Calculated properties

r2SCAN predicts that a neutral In-on-Ru antisite (In_Ru) (next to 4 In, 6 Ru and 4 Zr) in Zr2Ru3In [P4/mmm] (24-atom cell, from the pure elements) (remark: doubtful) has an E_form of 1.5 eV.

r²SCAN+SOC predicts that a neutral Zr-on-Pd antisite (Zr_Pd) in ZrPdSb [Pnma] (24-atom cell, from the pure elements) (remark: doubtful: it includes the strain energy of another functional's geometry) has an E_form of 1.2 eV.

HSE06 gives a neutral Nb vacancy (site 2 of 3) in TaNb5C3 [R3] (36-atom cell, from the pure elements) (remark: doubtful: it includes the strain energy of another functional's geometry) an E_form of 5.8 eV.

r2SCAN predicts that a neutral In-on-Au antisite (In_Au) in AuAg8In3 [P3m1] (48-atom cell, from the pure elements) has an E_form of -0.3 eV.

SevenNet-l3i5 (machine-learned potential) predicts that a neutral Ga monovacancy (V_Ga) in CaYPd4Ga2 [P-6m2] (32-atom cell, from the pure elements) has an E_form of 1.8 eV.

AM05 gives a neutral Na-on-K antisite (Na_K) in K2NaTiOF5 [I4mm] (30-atom cell, from the pure elements) (remark: doubtful: it includes the strain energy of another functional's geometry) an E_form of 0.6 eV.

rMS-RPBEl predicts that a neutral Sr monovacancy (V_Sr) (next to 2 Ag, 2 Ge and 8 Si) in Sr2AgGeSi2 [Fmmm] (24-atom cell, from the pure elements) (remark: doubtful: it includes the strain energy of another functional's geometry) has an E_form of 3.3 eV.

r²SCAN+SOC gives a neutral Y monovacancy (V_Y) (site 3 of 3) in CaY3Ag4 [P4/mmm] (32-atom cell, from the pure elements) (remark: doubtful: it includes the strain energy of another functional's geometry) an E_form of 2.3 eV.

LDA predicts that a neutral S vacancy (site 5 of 8) in CaSb2S4 [P1] (28-atom cell, from the pure elements) (remark: doubtful: it includes the strain energy of another functional's geometry) has an E_form of 1.4 eV.

LDA predicts that a neutral La-on-Mg antisite (site 2 of 2) in Mg2La [P63/mmc] (36-atom cell, La-rich) (remark: doubtful: it includes the strain energy of another functional's geometry) has an E_form of 0.1 eV.

PET-MAD-S 1.6 (machine-learned potential) gives a neutral Zr vacancy (15-fold site) in Zr3AlO [Cmcm] (30-atom cell, from the pure elements) an E_form of 2.4 eV.

HSE06 predicts that a neutral interstitial O atom (O_i) in Co7Ge2Si2 [P3m1] (33-atom cell, from the pure elements) (remark: doubtful: it includes the strain energy of another functional's geometry) has an E_form of -2.6 eV.

AM05 gives a neutral Ru monovacancy (V_Ru) in RuFe2Ga [F-43m] (32-atom cell, from the pure elements) (remark: doubtful: it includes the strain energy of another functional's geometry) an E_form of 1.2 eV.

r2SCAN gives a neutral Ti monovacancy (V_Ti) (site 2 of 4) in Ti8Ta2C5 [P-1] (30-atom cell, from the pure elements) an E_form of 4.6 eV.

PET-OMat-S (machine-learned potential) gives a neutral Ag vacancy (next to 5 Ag, 2 Al and 5 Cu) in Ag5Cu6Al [Cm] (36-atom cell, from the pure elements) an E_form of 0.8 eV.

r2SCAN predicts that the neutral Hf self-interstitial (Hf_i) in Hf6PdIn2 [P-62m] (27-atom cell, from the pure elements) has an E_form of 4.7 eV.